Computed values

HSE06 ΔSCF on r²SCAN+rVV10 geometries run on (101) surface of α-cristobalite SiO2 with Si-CH3 groups at a coverage of 4.9 nm⁻², C atom (in C2H6N; bonded to 3 H and N; 4.6 Å above the adsorbate-free surface's top heavy atom; one of 2 alike) of reacted Sn(NMe2)4 (split into C7H21N3Sn (with CH3 from the slab, with no bond to the surface) and C2H6N (on Si)), adsorbate coverage of 0.61 per nm² (remark: not checked against measurements; other products may be lower) finished: core-level C 1s binding-energy shift (relative to C bonded to 3 H and N in gaseous Sn(NMe2)4) = -0.02 eV